{"formula": "solute Bi at the Σ9 (111)/(-1-15) asymmetric grain boundary ([1-10] tilt axis) in fcc copper", "case": "one solute atom per 1.00 nm²", "xc": "RPBE", "remark": "only its sign in r2SCAN was checked against measurements", "Rice-Wang change in the work of separation per solute atom (negative if embrittling) (solute left where the cleavage finds it) [eV]": -1.35}
{"formula": "anatase TiO2", "sg": "I41/amd", "case": "F on O's site next to Mg on Ti's site, charge 0, spin 1/2, about C2v symmetry, nucleus: O with 3 Ti at 1.92 to 2.00 Å, 2.7 Å from the atom with the most spin, mean of 4 alike", "xc": "r2SCAN on HSE06 geometries", "remark": "this charge is never the stable one; in a test radical the isotropic part was over 25% off the all-electron value", "isotropic ¹⁷O hyperfine coupling a [MHz]": -11.5, "axial ¹⁷O hyperfine coupling b (A∥ = a + 2b) [MHz]": -7.87}
{"formula": "N5Ta4", "sg": "I4/m, no. 87", "case": "O_{i} migration", "xc": "PBEsol on rescaled r2SCAN geometries", "remark": "not checked against measurements", "migration barrier for diffusion in three dimensions (without zero-point energy) [eV]": 2.69, "migration barrier for diffusion in three dimensions (with zero-point energy from r2SCAN) [eV]": 2.67}
{"formula": "the aqueous cleavage of the Zn-S bond of Zn(OH)(H2O)2-SH (a cluster model of ZnS) by HCl", "case": "3 further explicit waters, etchant at 1 mol/L, its parts already together, a path on which the metal first binds the new group", "xc": "ωB97M-V/SMD//B3LYP-D4", "remark": "this method missed its lab check; includes the metal's uptake of water; the metal may hold too few waters", "Gibbs energy of the reactant complex relative to the separated reactants (25 °C) [kJ/mol]": -64.1, "Gibbs energy of the first transition state relative to the separated reactants (Zn-Cl forms, 25 °C) [kJ/mol]": -48.1, "Gibbs energy of the intermediate relative to the separated reactants (with the bond whole and a new group other than water on the metal, 25 °C) [kJ/mol]": -77.7, "Gibbs energy of the second transition state relative to the separated reactants (Zn-S breaks, 25 °C) [kJ/mol]": -16.2, "Gibbs energy of the product complex relative to the separated reactants (25 °C) [kJ/mol]": -32.1}